Simulation summary

We ran OFR2 on Pd$_{5}$Fe (Cmmm) and found that its net moment is 0.85 μB per atom. We ran r2SCAN on Pd$_{2}$B (Pnnm) and found that its net moment is 0.00 μB per atom. When Ba2InNbO6 (Fm-3m) is calculated with r2SCAN+rVV10, the net moment is 0.00 μB per atom. We ran r2SCAN on MgCu2-type Os$_{2}$Pr (remark: 4f moments left out) and found that its net moment is 0.00 μB per atom. In the lab, Os2Pr (P63/mmc) shows a saturation moment per atom of 0.333 μB (0 K). We ran r2SCAN+rVV10 on Nb$_{5}$S$_{8}$ (P312) (remark: the magnetic order is undecided) and found that its net moment is 0.03 μB per atom. When Pt$_{4}$Ni (I4/m) is calculated with r2SCAN, the net moment is 0.50 μB per atom. When K3YSb2O6 (P-3m1) is calculated with r2SCAN, the net moment is 0.00 μB per atom. When diarsenic pentaselenide (Fdd2) is calculated with r2SCAN, the net moment is 0.00 μB per atom. We ran r2SCANh on ZrPbO$_{4}$ (P2/c) and found that its net moment is 0.00 μB per atom. When FeTiO3 (P-1) is calculated with r2SCAN+U, the net moment is 0.00 μB per atom. We ran r2SCAN on FeGaAl (Pmmm) and found that its net moment is 0.00 μB per atom. We ran r2SCAN on U2N2Se (P-3m1) and found that its net moment is 0.00 μB per atom. We ran r2SCAN+rVV10 on hexagonal Li2O2 (P63/mmc) and found that its net moment is 0.00 μB per atom. We ran PBEsol on Sr2Cu6P5 (I4/mmm) and found that its net moment is 0.00 μB per atom. We ran r2SCAN on AgLaO$_{2}$ (R$\bar{3}$m) and found that its net moment is 0.00 μB per atom. We ran PBEsol on Ga$_{3}$Hf$_{5}$ (I4/mcm) and found that its net moment is 0.00 μB per atom. When Ag2GaBSe4 (I-4) is calculated with r2SCAN, the net moment is 0.00 μB per atom. When CsGdS4 (P4/nbm) is calculated with HSE06, the net moment is 0.00 μB per atom. We ran r2SCAN on Sr2CuTeO6 (I4/m) and found that its net moment is 0.00 μB per atom. When ZnCdSe$_{2}$ (P$\bar{4}$m2) is calculated with r2SCAN+rVV10, the net moment is 0.00 μB per atom. When barium diazenide (C2/c) is calculated with r2SCAN, the net moment is 0.00 μB per atom. We ran r2SCAN on Mn$_{2}$BaO$_{3}$ (Immm) and found that its net moment is 0.00 μB per atom. We ran r2SCAN on delafossite copper scandium oxide (R$\bar{3}$m) and found that its net moment is 0.00 μB per atom. We ran r2SCAN on Co$_{2}$Fe$_{5}$ (R$\bar{3}$m) and found that its net moment is 2.47 μB per atom.